Calculated properties

## the gas-phase protolysis In(OH)2Cl + H2O → In(OH)3 + HCl
collision-limit rate theory on r²SCAN-D4//ωB97X-D3(BJ) results
remark: the same calculation in ωB97M-V missed its lab check on rates; no saddle was found, and the real rate may be far lower
log10 of an upper limit on the rate constant (cm³ molecule⁻¹ s⁻¹) at 100 °C in the high-pressure limit: -21.6
log10 of an upper limit on the rate constant (cm³ molecule⁻¹ s⁻¹) at 200 °C in the high-pressure limit: -19.0
log10 of an upper limit on the rate constant (cm³ molecule⁻¹ s⁻¹) at 300 °C in the high-pressure limit: -17.3
log10 of an upper limit on the rate constant (cm³ molecule⁻¹ s⁻¹) at 400 °C in the high-pressure limit: -16.1

## gas-phase formation of TaH3Br2 and BH2Br from TaH2Br3 and BH3 via ligand exchange
collision-limit rate theory on PBE0-D3(BJ)//ωB97X-D3(BJ) results
remark: not checked against measurements; no saddle was found, and the real rate may be far lower; the pair may be trapped as a complex
log10 of an upper limit on the rate constant (cm³ molecule⁻¹ s⁻¹) at 100 °C in the high-pressure limit: -17.1
log10 of an upper limit on the rate constant (cm³ molecule⁻¹ s⁻¹) at 200 °C in the high-pressure limit: -15.1
log10 of an upper limit on the rate constant (cm³ molecule⁻¹ s⁻¹) at 300 °C in the high-pressure limit: -13.7
log10 of an upper limit on the rate constant (cm³ molecule⁻¹ s⁻¹) at 400 °C in the high-pressure limit: -12.8

## the gas-phase protolysis Cu(acac)2 + H2O2 → Cu(acac)(OOH) + Hacac, Hacac: acetylacetone (enol), acac: acetylacetonate
collision-limit rate theory on PBE0-D3(BJ)//ωB97X-D3(BJ) results
remark: the same calculation in ωB97M-V missed its lab check on rates; no saddle was found, and the real rate may be far lower
log10 of an upper limit on the rate constant (cm³ molecule⁻¹ s⁻¹) at 100 °C in the high-pressure limit: -18.1
log10 of an upper limit on the rate constant (cm³ molecule⁻¹ s⁻¹) at 200 °C in the high-pressure limit: -15.8
log10 of an upper limit on the rate constant (cm³ molecule⁻¹ s⁻¹) at 300 °C in the high-pressure limit: -14.3
log10 of an upper limit on the rate constant (cm³ molecule⁻¹ s⁻¹) at 400 °C in the high-pressure limit: -13.3

## gas-phase oxidative addition TaHCp2 + HI → TaH2Cp2I
collision theory for hard spheres 5 Å across results
remark: not checked against measurements; no saddle was found, and the real rate may be far lower; needs a change of spin, so may be far slower; may be far slower at low pressure
log10 k (upper bound, k in cm³ molecule⁻¹ s⁻¹, singlet path, high-pressure limit, 100 °C): -9.6
log10 k (upper bound, k in cm³ molecule⁻¹ s⁻¹, singlet path, high-pressure limit, 200 °C): -9.6
log10 k (upper bound, k in cm³ molecule⁻¹ s⁻¹, singlet path, high-pressure limit, 300 °C): -9.5
log10 k (upper bound, k in cm³ molecule⁻¹ s⁻¹, singlet path, high-pressure limit, 400 °C): -9.5